DFT results

Q: What does r²SCAN give for Ca2GeS4 (P21)?
A: The average Bader volume of Ca is 13.8 Å3, the average Bader volume of Ge is 12.1 Å3 and the average Bader volume of S is 30.5 Å3.

Q: What does r²SCAN give for Y3C5 (P4/mmm, no. 123)?
A: The average Bader volume of Y is 14.9 Å3 and the average Bader volume of C is 15.0 Å3.

Task: estimate the r2SCAN+rVV10 result for SrEuCl4 (P4/mmm, no. 123).
Answer: average Bader volume of Sr 18.5 Å3, average Bader volume of Eu 20.3 Å3 and average Bader volume of Cl 31.0 Å3

Task: estimate the r2SCAN+U+rVV10 result for CsK2MnCl8 (P2/m, no. 10).
Answer: average Bader volume of Cs 37.1 Å3, average Bader volume of K 19.5 Å3, average Bader volume of Mn 8.3 Å3 and average Bader volume of Cl 29.2 Å3

Task: estimate the r2SCAN+U+rVV10 result for CsHg2MnCl8 (P-1, no. 2).
Answer: average Bader volume of Cs 38.5 Å3, average Bader volume of Hg 24.8 Å3, average Bader volume of Mn 9.7 Å3 and average Bader volume of Cl 29.7 Å3

Task: estimate the r²SCAN result for Ti3Fe2Ru (P4/mmm).
Answer: average Bader volume of Ti 9.5 Å3, average Bader volume of Fe 16.4 Å3 and average Bader volume of Ru 19.4 Å3

Task: estimate the r²SCAN result for ZnBe2Cl6 (C2/c, no. 15).
Answer: average Bader volume of Zn 12.3 Å3, average Bader volume of Be 1.8 Å3 and average Bader volume of Cl 31.3 Å3

Task: estimate the r2SCAN+rVV10 result for NaCl-type CaSe.
Answer: average Bader volume of Ca 13.8 Å3 and average Bader volume of Se 37.8 Å3

Task: estimate the r²SCAN result for MoPd12Au3 (P4/mmm).
Answer: average Bader volume of Mo 13.2 Å3, average Bader volume of Pd 15.1 Å3 and average Bader volume of Au 17.3 Å3

Q: What does r2SCAN+rVV10 give for PtIn2Bi2Se2 (C2/m, no. 12)?
A: The average Bader volume of Pt is 25.2 Å3, the average Bader volume of In is 20.8 Å3, the average Bader volume of Bi is 30.0 Å3 and the average Bader volume of Se is 29.3 Å3.

Q: What does r²SCAN give for HfZrPd3 (C2/m, no. 12)?
A: The average Bader volume of Hf is 13.7 Å3, the average Bader volume of Zr is 14.1 Å3 and the average Bader volume of Pd is 19.9 Å3.

Q: What does r2SCAN+rVV10 give for CsSm2AgS4 (Cmcm, no. 63)?
A: The average Bader volume of Cs is 33.4 Å3, the average Bader volume of Ag is 19.3 Å3, the average Bader volume of Sm is 18.3 Å3 and the average Bader volume of S is 30.1 Å3.

Task: estimate the r²SCAN result for BiCmV2O8 (I-4m2, no. 119).
Answer: average Bader volume of Bi 16.2 Å3, mean Bader volume per curium atom 16.4 Å3, average Bader volume of V 7.5 Å3 and average Bader volume of O 15.5 Å3

Q: What does r²SCAN give for Sr2CaGa4 (Immm, no. 71)?
A: The average Bader volume of Sr is 23.1 Å3, the average Bader volume of Ca is 15.9 Å3 and the average Bader volume of Ga is 32.8 Å3.

Q: What does r2SCAN+rVV10 give for Cs2CeI4Cl2 (C2/m, no. 12)?
A: The average Bader volume of Cs is 39.7 Å3, the average Bader volume of Ce is 19.2 Å3, the average Bader volume of I is 50.7 Å3 and the average Bader volume of Cl is 34.9 Å3.

Task: estimate the r2SCAN+U+rVV10 result for RbMgVCl6 (C2, no. 5).
Answer: average Bader volume of Rb 28.5 Å3, average Bader volume of Mg 5.4 Å3, average Bader volume of V 9.3 Å3 and average Bader volume of Cl 31.5 Å3

Q: What does r²SCAN give for CaMn3P2 (C2/m, no. 12)?
A: The average Bader volume of Ca is 14.5 Å3, the average Bader volume of Mn is 13.2 Å3 and the average Bader volume of P is 25.8 Å3.

Q: What does r²SCAN give for LaAg2Zn4 (I4/mmm, no. 139)?
A: The average Bader volume of La is 22.1 Å3, the average Bader volume of Ag is 19.2 Å3 and the average Bader volume of Zn is 16.5 Å3.

Task: estimate the r²SCAN result for LaPd2P2 (P4/nmm).
Answer: average Bader volume of La 20.5 Å3, average Bader volume of Pd 17.4 Å3 and average Bader volume of P 17.5 Å3

Task: estimate the r²SCAN result for Ba2Zn2Si3 (Cmcm).
Answer: average Bader volume of Ba 26.0 Å3, average Bader volume of Zn 18.2 Å3 and average Bader volume of Si 25.5 Å3

Task: estimate the r2SCAN+U result for CrPO4 (Pnma, no. 62).
Answer: average Bader volume of Cr 8.0 Å3, average Bader volume of P 2.8 Å3 and average Bader volume of O 13.1 Å3

Task: estimate the r²SCAN result for YRh2Ir3 (P6/mmm, no. 191).
Answer: average Bader volume of Y 14.5 Å3, average Bader volume of Rh 15.7 Å3 and average Bader volume of Ir 18.6 Å3

Q: What does r²SCAN give for Pd8Sb3 (R-3c, no. 167)?
A: The average Bader volume of Pd is 16.6 Å3 and the average Bader volume of Sb is 17.1 Å3.

Q: What does r²SCAN give for TiAgB (R3m, no. 160)?
A: The average Bader volume of Ti is 10.4 Å3, the average Bader volume of Ag is 20.1 Å3 and the average Bader volume of B is 8.9 Å3.